When the ligand transfer F* + SiHCl(CH3)2 → H* + SiFCl(CH3)2, which hands H to a top La atom (originally bonded to 9 F) on LaF₃(0001) surface (1.33 nm² cell) is calculated with r²SCAN+rVV10 (remark: not checked against measurements), the adsorption energy before reaction (negative if bound) is -0.62 eV, the reaction energy (from the separated reactants to the separated products) is 1.00 eV, the reaction energy (from the separated reactants to the adsorbed products, before desorption) is 0.34 eV and the desorption energy of the gaseous product is 0.65 eV.
When a Ga atom (bonded to 4 O; 2.49 Å from the defect) at an O vacancy holding one H (charge -1; as H on metal; the missing O was bonded to 2 In and 2 Zn; nearest metals Zn at 1.7 Å, In at 1.8 Å, Zn at 2.0 Å, In at 2.4 Å and In at 3.5 Å) in amorphous multicomponent oxide with In, Ga and Zn cations in a mole ratio of 2:1:3 is calculated with r2SCAN (remark: not checked against measurements; a learned potential made the glass; it may ionize in a larger cell; metals trap two of the electrons, and in HSE06 such forms are almost never as stable as charge +1; without the cell's charged background, about 0.2 eV higher per unit of positive charge; with the core hole its sign may differ), the initial-state Ga 1s binding-energy shift (relative to its element's mean in the defect-free film) is 0.10 eV and the initial-state Ga 1s binding-energy shift (relative to the same atom without the defect) is 0.20 eV.
We ran PBEsol on the Mn-decorated (0001) Σ7 twist GB in HCP Ru (substituting for Ru, 0.75 solute atoms per nm²) and found that its magnetic moment of the Mn solute is 2.53 μB.
We ran r²SCAN+rVV10 on polar orthorhombic (Pca21) Hf0.5Zr0.5O2 with Lu on 6.25% of the cation sites and compensating vacancies on 1.56% of the O sites (clamped to the polar phase's (001) plane at -2% biaxial strain, in its own lowest orientation, one quasi-random Hf15Zr15Lu2O63 cell) (remark: not checked against measurements) and found that its shortest edge of the pseudocubic cell is 4.950 Å, its middle edge of the pseudocubic cell is 5.150 Å and its longest edge of the pseudocubic cell is 5.279 Å.
When SiH₂Cl₂* → SiHCl₂* + H* over Si-terminated NbSi₂(101̄2) in the presence of 3.9 N(CH₃)₂ per nm² (1.53 nm² cell) is calculated with rev-vdW-DF2 (remark: this method missed its lab check on clean surfaces' barriers; the surface itself rearranges; the layer rearranges into a higher form than its reference, and a lower one may exist; getting through the layer probably has a higher barrier; it binds differently on the clean surface), the energy of the transition state less that on the clean surface, both relative to the gas is 0.69 eV.
When a phosphorus interstitial in wurtzite AlN (charge +5) is calculated with r2SCAN (remark: its structure depends on the supercell's size), the distance from P to N (the 2 nearest N) is 1.65 Å, the stretching force constant between P and N (the 2 nearest N) is 18.2 eV/Å², the distance from P to N (the 3rd nearest N) is 1.66 Å, the stretching force constant between P and N (the 3rd nearest N) is 17.1 eV/Å², the distance from P to N (the 4th nearest N) is 1.69 Å and the stretching force constant between P and N (the 4th nearest N) is 14.9 eV/Å².
When a C atom (in C2H5S; bonded to 2 H, C and S) of reacted EtSH (split into C2H5S (on Zn) and H (on O)) on ZnO(101̄0) (wurtzite, clean surface) (coverage 0.75 per nm²) is calculated with r²SCAN ΔSCF on r²SCAN+rVV10 geometries (remark: not checked against measurements; other products may be lower), the core-level C 1s binding-energy shift (relative to C bonded to 2 H, C and S in gaseous EtSH) is -1.26 eV, the initial-state part of the C 1s shift (relative to C bonded to 2 H, C and S in gaseous EtSH) is 0.17 eV and the final-state (screening) part of the C 1s shift (relative to C bonded to 2 H, C and S in gaseous EtSH) is -1.43 eV.
We ran r2SCAN on the recoil ejection of Mg from the surface of initially bare MgO(100), with O replaced by 2 F at 2.8 per nm² (kick along the outward normal to the Mg atom, which has 4 Mg-F bonds to the surface and is outermost, 1.41 nm² cell at 0 K) (remark: not checked against measurements) and found that its frozen-atom removal energy (to take neutral Mg far away with every atom frozen) is 14.06 eV.
When the addition reaction MoOCl₃ + BCl₃ → Mo(BCl₂O)Cl₄ in the gas phase is calculated with CCSD(T)//ωB97X-D3(BJ) (remark: not checked against measurements), the reaction enthalpy at 298 K is -14.5 kJ/mol.
We ran r²SCAN+rVV10 on one N2 molecule in HfAl₂O₅ (amorphous) (at one cell's bottleneck, in a ring of 4 Al, 1 Hf and 5 O atoms, centred 1.92 Å from the nearest atom of the undisturbed glass, closest contact N to Hf 2.29 Å, at the transition state) (remark: a learned potential made the glass; for the intact gas, which may also react with the glass) and found that its Bader charge of the molecule is -0.24 e, its bond length in the molecule is 1.126 Å, its largest displacement of an atom of the glass is 0.43 Å and its strain energy of the glass is 1.41 eV.
We ran RPBE//rev-vdW-DF2 on Al(N(CH₃)₂)2Cp adsorbed on the Al/Ru-terminated RuAl(110) surface (remark: the same calculation in rev-vdW-DF2 missed its lab check on binding energies; an adsorbate's ring lies on the surface, and has nearly left its metal) and found that its harmonic free energy of adsorption at 10 Pa (200 °C) is 0.34 eV, its harmonic free energy of adsorption at 10 Pa (300 °C) is 0.72 eV and its harmonic free energy of adsorption at 10 Pa (400 °C) is 1.09 eV.
When an O vacancy near the interface of SiO₂ on both polar faces of 4H-SiC (2.6 Å into the amorphous SiO2 from interface 2, the C face, (000-1), of 4H-SiC against SiO2, total charge 0, reaction: Si-Si + H2 → Si-H + H-Si) is calculated with r²SCAN + transition-state theory with a kT/h prefactor (remark: one path at one site in one model; not checked against measurements), the log10 of the zero-point-corrected forward rate per second (at 125 °C) is -13.3, the log10 of the zero-point-corrected forward rate per second (at 400 °C) is -2.4, the log10 of the zero-point-corrected reverse rate per second (at 125 °C) is -27.6 and the log10 of the zero-point-corrected reverse rate per second (at 400 °C) is -10.8.
We ran r²SCAN+rVV10 on ZrCl4 adsorbed on α-cristobalite SiO2(101) with 4.9 Si-H per nm² (coverage 0.61 per nm², intact) (remark: not checked against measurements) and found that its adsorption energy (negative if bound) is -0.40 eV.
When polar orthorhombic (Pca21) ZrO2 with Y on 3.12% of the cation sites and H on 1.56% of the anion sites (stress-free, one quasi-random Zr31YO63H cell) is calculated with r²SCAN+rVV10 (remark: not checked against measurements), the lattice constant a is 5.274 Å, the lattice constant b is 5.068 Å and the lattice constant c is 5.093 Å.
We ran LAK on r²SCAN geometries on an In atom (bonded to 5 O; to 6 O without the defect; 2.96 Å from the defect) at interstitial H (charge +1; as a hydroxyl; nearest metals Zn at 2.5 Å, In at 2.6 Å, In at 2.6 Å, Zn at 2.7 Å and In at 2.8 Å) in amorphous indium zinc oxide with an atomic In:Zn ratio of 2:1 (remark: such values missed their lab check, which had only other elements; a learned potential made the glass) and found that its quadrupole coupling C_Q of ¹¹⁵In is 262 MHz.
We ran HISS on a regular Si-Si bond with added OH near the interface of nitrided SiO2 on Si(001) (1.2 Å into the Si from interface 1) (remark: one site in one model; a lower structure may be missing; not checked against measurements) and found that its passivation reaction energy (negative if exothermic) exchanging atoms with O2 molecules and H2 molecules (Fermi level at mid-gap of Si) is -3.29 eV and its passivation reaction energy (negative if exothermic) from H2O, releasing 1/2 H2 (Fermi level at mid-gap of Si) is -0.53 eV.
We ran B3LYP-D4/C-PCM on the third intermediate in the aqueous cleavage of the Si-Si bond of SiF3-SiF3 (a cluster model of silicon) by HF2⁻ (3 further explicit waters, etchant at 1 mol/L, associative path; at this point: with the bond broken and a new group on the center) and found that its Si-Si distance (bond to the leaving group) is 4.514 Å.
We ran HSE06 on an aluminum-on-carbon substitution in 4H-SiC (P6₃mc, hexagonal) (on the hexagonal site of C, net spin 2 μB at charge +1 and 1 μB at charge 0) (remark: the same atoms are lower as another defect; the spin is unsure; from an extrapolated curve; such barriers missed their lab check, and real ones can be far lower) and found that its classical capture barrier from the configuration-coordinate curves (electron capture at charge +1) is 1.44 eV and its classical capture barrier from the configuration-coordinate curves (hole capture at charge 0) is 0.68 eV.
When a tin-on-lanthanum substitution in hexagonal La₂O₃ (net spin 0 μB at charge +1 and 1 μB at charge 0, in a metastable form at charge 0) is calculated with r²SCAN + one-dimensional multiphonon theory with HSE06 coupling (remark: one charge is never the lowest (negative U); the carrier changes its orbital on the way; one vibration describes it poorly; the host also self-traps holes; other routes probably dominate; such values missed their lab check badly, and real capture can be far faster), the direct multiphonon capture cross-section at 300 K (hole capture at charge 0) is 2.9e-20 cm².
When Al(acac)(CH3)2 adsorbed on Pt(111) (acac: acetylacetonate) is calculated with rev-vdW-DF2 (remark: a bond is so stretched that an adsorbate may be little more than its pieces; some starts fell apart, so it may be short-lived), the zero-point energy change on adsorption is 0 eV, the net Bader charge on the adsorbate is 0.78 e, the work function change on adsorption (one adsorbate per 1.69 nm²) is -0.94 eV and the highest harmonic wavenumber of the adsorbate is 3062 cm-1.
We ran r2SCAN on an O atom (bonded to 3 In; 3.22 Å from the defect) at interstitial H (charge +1; as a hydroxyl; nearest metals In at 2.7 Å, Zn at 2.9 Å, In at 3.0 Å, Zn at 3.0 Å and In at 3.0 Å) in amorphous In-Ga-Zn oxide (In:Ga:Zn = 2:2:1) (remark: such values missed their lab check; a learned potential made the glass; includes a lasting rearrangement of the glass) and found that its quadrupole coupling C_Q of ¹⁷O is 5.15 MHz and its field-gradient asymmetry η is 0.16.
We ran rev-vdW-DF2//r²SCAN+rVV10 on the reaction Ca* + 2 HCl(g) + TMEDA(g) → Ca vacancy holding 2 H + CaCl2(TMEDA)(g) (TMEDA = tetramethylethylenediamine) at a top Ca atom (originally bonded to 5 O) on clean (100) surface of CaO (1.37 nm² cell) (remark: not checked against measurements) and found that its overall reaction energy per atom removed is -1.71 eV.
We ran HISS on a substitutional fluorine impurity (F_O) in amorphous InGaZnO₄ prepared by melt quenching at 270 K/ps (at an O site originally bonded to Zn at 1.93 Å, In at 2.06 Å, In at 2.13 Å) (remark: a learned potential made the glass; not checked against measurements; one site in one model) and found that its Fermi level, counted upwards from the conduction band minimum, at which the ion takes two electrons and parts into a neutral O vacancy and a distant ion (charge +1) is 0.50 eV.
When the band of the bend of SiH bonded to three Si (4 modes per cell) beside the reacting site before the step SiH2Cl2(g) → SiHCl2* + H* (at two neighbouring top atoms (bare Si and bare Si)) on otherwise H-terminated Si(111) (1.2 nm² cell) is calculated with PBEsol (remark: not checked against measurements), the infrared intensity (per cell, field normal to the surface) is 0.0 km/mol.
When polar orthorhombic (Pca21) HfO2 with La on 6.25% of the cation sites and compensating vacancies on 1.56% of the O sites ((111) film at -1% biaxial strain, one quasi-random Hf30La2O63 cell, uniform polarization reversal with oxygen crossing the cation planes, through Pbcm) is calculated with HSE06 on r²SCAN+rVV10 geometries, the computed band gap (at the transition state) is 4.97 eV.
When interstitial lanthanum (Laᵢ) diffusion in Ta₄N₅ (I4/m, tetragonal) is calculated with r2SCAN, the Bader charge of La (in the lowest state) is 1.64 e, the magnetic moment of La (in the lowest state) is 0 μB, the relaxation volume (in the lowest state) is 23.4 Å³ and the shortest La-N distance (in the lowest state) is 2.33 Å.
We ran LAK on r²SCAN geometries on an O atom (bonded to 3 Ga; 3.60 Å from the defect) at an O vacancy (charge +2; the missing O was bonded to 1 In and 2 Ga; nearest metals In at 2.3 Å, Ga at 2.5 Å, Ga at 2.9 Å, Ga at 3.1 Å and Ga at 3.3 Å) in amorphous In-Ga oxide (In:Ga = 1:5) (remark: such values missed their lab check; a learned potential made the glass; includes a lasting rearrangement of the glass) and found that its quadrupole coupling C_Q of ¹⁷O is 5.67 MHz.
When a carbon interstitial in Al₄Sb₃As (P4̄3m, cubic) (an ordered alloy) is calculated with r²SCAN+rVV10 with HSE06 band edges (remark: a lower state may be missing), the highest stable charge is 1 e.
When a gold-on-gallium substitution in β-Ga₂O₃ (C2/m, monoclinic) (charge +1, spin 1/2, on the Ga site with 6 O at a mean 2.00 Å, about C1 symmetry, nucleus: Ga with 6 O at 1.91 to 2.19 Å, 3.17 Å from the atom with the most spin) is calculated with PBEsol on HSE06 geometries, the quadrupole coupling eQVzz/h of ⁶⁹Ga is 16.1 MHz and the net spin on the atom (in its Voronoi cell) is -0.001 electrons.
When a free-standing 1.29 nm thick (001) film of Pt2Si (I4/mmm) (9 atomic layers, both faces Si-terminated) is calculated with r2SCAN, the relaxed interlayer spacing (layers 1 and 2 from the top) is 1.394 Å, the relaxed interlayer spacing (layers 2 and 3 from the top) is 1.522 Å and the relaxed interlayer spacing (layers 3 and 4 from the top) is 1.507 Å.
We ran PBE0-D3(BJ)/SMD//B3LYP-D4 on aqueous In-P scission with HF as the etching species (In(OH)₂(H₂O)-PH₂ cluster for InP) (2 further explicit waters, etchant at 1 mol/L, a path on which the metal first binds the new group) (remark: this method missed its lab check; includes the metal's uptake of water; the metal may hold too few waters) and found that its Gibbs energy of the product complex relative to the separated reactants (25 °C) is 26.7 kJ/mol.
We ran RPBE on rescaled r²SCAN geometries on a freestanding 2.95-nm-thick (001)-oriented thin film of NbAs (I4₁md, tetragonal) (20 atomic layers, unlike faces with the top one Nb-terminated, 300 K, current along the less conductive in-plane <100> axis) (remark: not checked against measurements) and found that its ballistic conductance per width (Fermi level shifted by -0.2 eV) is 12.0 G₀/nm, its ballistic conductance per width (Fermi level shifted by -0.1 eV) is 10.1 G₀/nm, its ballistic conductance per width (Fermi level shifted by +0.1 eV) is 5.75 G₀/nm and its ballistic conductance per width (Fermi level shifted by +0.2 eV) is 7.02 G₀/nm.